PBEsol predicts that neutral interstitial In in rhombohedral In<sub>2</sub>PAs (R3m, no. 160) (32-atom simulation cell) has a calculated gap between filled and empty levels of 0.000 eV.
PBE gives a Ni-on-Cu substitution in stannite-type copper zinc tin selenide (sublattice concentration 1/8) a calculated gap between filled and empty levels of 0.000 eV.
r2SCAN gives a neutral vacant Sb site (site 1 of 2) in monoclinic Al<sub>3</sub>GaSb<sub>2</sub>As<sub>2</sub> (Pm, no. 6) (32-atom simulation cell) a calculated gap between filled and empty levels of 0.143 eV.
LDA gives monoclinic Si<sub>2</sub>GeSn (Cm, no. 8) a calculated gap between filled and empty levels of 0.038 eV.
LDA gives Sn3PtSe8 (P2/m) a calculated gap between filled and empty levels of 0.000 eV.
r2SCAN+D4 predicts that neutral Cd on the Se site (next to 3 Cd and 1 Zn) in trigonal ZnCd<sub>3</sub>Se<sub>2</sub>Te<sub>2</sub> (P3m1, no. 156) (32-atom simulation cell) (remark: doubtful) has a calculated gap between filled and empty levels of 0.239 eV.
PBEsol gives a neutral Ga-on-Te antisite in Ga2S2Te (I41md) (30-atom cell) a calculated gap between filled and empty levels of 0.073 eV.
HSE06@PBE predicts that a neutral vacant Ge site in cristobalite-type germanium(IV) oxide (P4<sub>1</sub>2<sub>1</sub>2, no. 92) (24-atom simulation cell) has a calculated gap between filled and empty levels of 2.742 eV, a net spin moment of the cell of 4 μB and a largest spin moment on one atom of 0.597 μB.
LDA gives a Zn-on-Cu substitution (site 1 of 2) in mohite (dicopper tin trisulfide) (Zn doping level: 8.33%) a calculated gap between filled and empty levels of 0.000 eV.
LDA gives a neutral vacant Ga site (4-fold site) in tetragonal Ga<sub>3</sub>K<sub>2</sub> (I4/mmm, no. 139) (30-atom simulation cell) a calculated gap between filled and empty levels of 0.000 eV.
PBE gives neutral Si on the Al site in tetragonal AlLaSi (I4<sub>1</sub>md, no. 109) (30-atom simulation cell) a calculated gap between filled and empty levels of 0.000 eV.
PBE+D3(BJ) predicts that trigonal magnesium germanium nitride (P3m1, no. 156) has a calculated gap between filled and empty levels of 0.178 eV.
PBEsol predicts that neutral Ge on the Sn site (next to 3 Ge and 1 Sn) in triclinic SnGe<sub>3</sub> (P1, no. 1) (24-atom simulation cell) has a calculated gap between filled and empty levels of 0.000 eV.
PBEsol gives a Fe-on-Co substitution (next to 6 Co, 6 Ge and 1 Si) in rhombohedral Co<sub>4</sub>SiGe<sub>3</sub> (R3, no. 146) (biaxial ε<sub>∥</sub> = -1% in (0001) ({111} in cubic indices), 25% Fe) a calculated gap between filled and empty levels of 0.000 eV.
GFN1-xTB (tight binding) predicts that trigonal Ge<sub>3</sub>Si (P3m1, no. 156) has a calculated gap between filled and empty levels of 0.082 eV.
PBE+D3(BJ) predicts that neutral Se on the Sn site in trigonal PtSnS<sub>2</sub>Se<sub>2</sub> (P3m1, no. 156) (24-atom simulation cell) has a calculated gap between filled and empty levels of 0.151 eV.
PBE predicts that a neutral vacant Te site (next to 3 Mo) in trigonal MoWS<sub>2</sub>Te<sub>2</sub> (P3m1, no. 156) (24-atom simulation cell) has a calculated gap between filled and empty levels of 0.000 eV.
PBE+D3(BJ) predicts that an As-on-Te substitution (site 3 of 3) in trigonal Ga<sub>4</sub>Te<sub>3</sub>S (P3m1, no. 156) (As doping level: 16.7%) has a calculated gap between filled and empty levels of 0.000 eV.
vdW-DF-cx predicts that a Fe-on-Ga substitution (next to 2 As and 2 Sb) in orthorhombic Ga<sub>3</sub>As<sub>2</sub>Sb (Imm2, no. 44) (Fe doping level: 6.67%) (remark: doubtful: the moment doesn't fit the electron count, so bands are partly filled on this k-mesh) has a calculated gap between filled and empty levels of 0.000 eV.
PBEsol gives ordered In0.5Ga0.25Al0.25As (R3m, #160) a calculated gap between filled and empty levels of 0.000 eV.
HSE06@PBE predicts that a neutral In-on-Al antisite (site 1 of 4) in InGaAl4N6 (P3m1) (36-atom cell) has a calculated gap between filled and empty levels of 2.667 eV.
HSE06 predicts that hexagonal AlInO<sub>2</sub> (P6<sub>3</sub>/mmc, no. 194) has a calculated gap between filled and empty levels of 0.073 eV.
HSE06@PBE gives C substituting for N (site 4 of 8) in GeHf5N8 (Pm) (12.5% C) a calculated gap between filled and empty levels of 1.999 eV, a net spin moment of the cell of 1 μB and a largest spin moment on one atom of 0.233 μB.
r2SCAN+D4 predicts that a neutral interstitial H atom in monoclinic Ba<sub>4</sub>ICl<sub>7</sub> (Pm, no. 6) (24-atom simulation cell) has a calculated gap between filled and empty levels of 2.531 eV.
PBEsol gives Si substituting for Ga (next to 4 P) in Ga5P4As (Imm2) (20% Si) a calculated gap between filled and empty levels of 0.000 eV.
PBEsol predicts that a N-on-O substitution (4-fold site) in trigonal ZnHgO<sub>2</sub> (P3m1, no. 156) (sublattice concentration 1/18) has a calculated gap between filled and empty levels of 0.000 eV.
PBEsol predicts that a Ge-on-Ga substitution in CuAu-ordered Ga<sub>2</sub>PAs (P-4m2, no. 115) (Ge doping level: 12.5%) has a calculated gap between filled and empty levels of 0.000 eV.
PBEsol predicts that Sn substituting for Ga in Ag2InGaTe4 (I-4) (1 in 5) has a calculated gap between filled and empty levels of 0.000 eV.
PBE+D3 gives Si substituting for Ga (site 5 of 5) in Ga5Al3As8 (P3m1) (1 in 15) a calculated gap between filled and empty levels of 0.000 eV.
HSE06 predicts that a Ni-on-Zn substitution (site 2 of 2) in orthorhombic Zn<sub>3</sub>Mg<sub>2</sub>O<sub>5</sub> (Imm2, no. 44) (sublattice concentration 1/9) has a calculated gap between filled and empty levels of 2.674 eV, a net spin moment of the cell of 2 μB and a largest spin moment on one atom of 1.732 μB.
PBEsol gives a Sb-on-Se substitution (site 1 of 2) in rhombohedral Cd<sub>5</sub>S<sub>3</sub>Se<sub>2</sub> (R3m, no. 160) (Sb doping level: 12.5%) (remark: doubtful: the moment doesn't fit the electron count, so bands are partly filled on this k-mesh) a calculated gap between filled and empty levels of 0.000 eV.
GFN1-xTB (tight binding) predicts that a Ga-on-Si substitution (next to 4 Si) in rhombohedral GeSi<sub>3</sub> (R3m, no. 160) (biaxial ε<sub>∥</sub> = +1% in (0001) ({111} in cubic indices), 8.33% Ga) has a calculated gap between filled and empty levels of 0.000 eV.